First-principles data

[PBEsol] rhombohedral Ag3CuHfZn [R3m] (remark: without LO-TO splitting): ω_max(Γ) = 319 cm-1
[r²SCAN] orthorhombic ordered In0.2Al0.8Sb [Imm2] (remark: without LO-TO splitting): ω_max(Γ) = 321 cm-1
[HSE06] triclinic CdMg5S2Se2Te2 [P1], on the lattice of Mg5ZnS2Se2Te2 (remark: without LO-TO splitting): ω_max(Γ) = 355 cm-1
[PBEsol] trigonal GeSi5 [P3m1] (remark: without LO-TO splitting): ω_max(Γ) = 497 cm-1